DFT results

KBaSb [F-43m]
functional: TASK
mean electron effective mass: 1.32 electron masses

Cs4AuIBrCl [P2/m]
functional: mBEEF
mean electron effective mass: 0.74 electron masses

Na2LiInBr6 [R3]
functional: DFT-LDA
mean electron effective mass: 0.55 electron masses

WPtCaO6 [P312]
functional: DFT (PBEsol)
remark: doubtful
mean electron effective mass: 3.47 electron masses

GaAlCs2F8 [I4/mmm]
functional: optB88-vdW
mean electron effective mass: 0.60 electron masses

Al7P2As2Sb3 [R3m]
functional: r2SCAN meta-GGA
mean electron effective mass: 0.36 electron masses

KInO2 [P-3m1]
functional: MS2
mean electron effective mass: 0.31 electron masses

Ta4Sr2CaBa5O18 [P-6]
functional: DFT (PBEsol)
mean electron effective mass: 1.19 electron masses